Simulation summary

ZnCdGeO4 (Cmcm, No. 63), neutral Zn-on-Cd antisite, 28-atom cell, from the pure elements
functional: LDA
remark: doubtful: it includes the strain energy of another functional's geometry
energy of formation: -0.11 eV

CrY3Mg2S8 (R-3m, No. 166), neutral H at an interstitial site, 28-atom cell, from the pure elements
functional: r²SCAN
energy of formation: 1.03 eV

InCu4La (F-43m, No. 216), neutral La-site vacancy, 24-atom cell, from the pure elements
functional: r²SCAN+SOC
energy of formation: 2.25 eV

Ga7N2P2As3 (P1, No. 1), neutral N-on-P antisite (site 1 of 2), 28-atom cell, from the pure elements
functional: HSE
remark: doubtful: it includes the strain energy of another functional's geometry
energy of formation: 0.89 eV

PbPdF6 (R-3m, No. 166), neutral H at an interstitial site, 32-atom cell, from the pure elements
functional: r²SCAN
energy of formation: -0.25 eV

AuCu5Ga2 (I4/mmm), neutral Au-on-Cu antisite (next to 2 Au, 6 Cu and 4 Ga), 32-atom cell, from the pure elements
functional: GGA-PBEsol
energy of formation: 0.16 eV

AuLaSrSTe2 (Cmcm, No. 63), neutral La-on-Au antisite, 36-atom cell, from the pure elements
functional: r²SCAN+D3(BJ)-ATM
energy of formation: -0.32 eV

Cu3MoSe4 (P-43m, No. 215), neutral Cu-on-Se antisite, 32-atom cell, from the pure elements
functional: GGA-PBEsol
energy of formation: 2.87 eV

Pd2Ca3 (P4/mbm, No. 127), neutral Ca-site vacancy (6-fold site), 30-atom cell, Ca-rich
functional: MACE-MPA-0 (machine-learned potential)
energy of formation: 2.25 eV

CuAgNiCo5 (P2, No. 3), neutral Ag-site vacancy, 32-atom cell, from the pure elements
functional: MACE-MPA-0 (machine-learned potential)
energy of formation: 0.44 eV

Ga3AuBa2Ge4 (P-4m2, No. 115), neutral Au-on-Ga antisite (5-fold site), 40-atom cell, from the pure elements
functional: GGA-PBEsol
energy of formation: -0.57 eV

Pb3Mg2S4Se (C2/m, No. 12), neutral Pb-site vacancy (next to 3 S and 3 Se), 30-atom cell, from the pure elements
functional: MACE-MPA-0+D3(BJ) (machine-learned potential)
energy of formation: 1.65 eV

HgCd4SSe4 (Imm2, No. 44), neutral Se-site vacancy (site 3 of 4), 30-atom cell, from the pure elements
functional: GGA-PBEsol
energy of formation: 2.61 eV

Ir3Mn (I4/mmm, No. 139), neutral Ir-site vacancy (site 1 of 2), 32-atom cell, Mn-rich
functional: GGA-PBEsol
energy of formation: 2.28 eV

Au3NiAs8 (R-3, No. 148), neutral As-site vacancy (next to 1 As, 2 Au and 1 Ni), 24-atom cell, from the pure elements
functional: PET-OMAD-S (machine-learned potential)
energy of formation: 1.43 eV

Ga2AgSc2 (P4/mbm, No. 127), neutral Sc-site vacancy, 30-atom cell, from the pure elements
functional: r²SCAN
energy of formation: 3.13 eV